Simulation summary

Formula, Space group, Case, Functional, Mean outward relaxation of the nearest neighbours around the defect [Å], max. displacement of host atoms [Å]
Cr2MnO4, "I41md, #109", "neutral Cr vacancy defect (Vac_{Cr}), 28-atom cell", GGA-PBEsol, 0.197, 0.258
alpha-Al2ZnS4, -, "neutral Zn vacancy defect (Vac_{Zn}), 28-atom cell", r2SCAN meta-GGA, 0.031, 0.033
Ga2In3P3As2, "Imm2, #44", "neutral In vacancy defect (Vac_{In}) (site 2 of 3), 30-atom cell", DFT-LDA, -0.393, 0.445
SnHfGe2O8, "Cmm2, #35", "neutral Hf-on-Ge antisite defect (Hf_{Ge}) (site 2 of 2), 24-atom cell", r2SCAN meta-GGA, 0.114, 0.151
ordered Si0.5Ge0.25Sn0.25, "P-4m2, #115", "neutral Ge-on-Sn antisite defect (Ge_{Sn}), 32-atom cell", GGA-PBE, -0.131, 0.131
IrCoCu2Al4, Cmm2, "neutral Al-on-Co antisite, 32-atom cell", GGA-PBE, 0.053, 0.233
ZrW2, Fd-3m, "neutral Zr-on-W antisite, 24-atom cell", r2SCAN meta-GGA, 0.051, 0.057
SnSi2Ge3, "P3m1, #156", "neutral Sn vacancy defect (Vac_{Sn}), 24-atom cell", GGA-PBEsol, -0.412, 0.616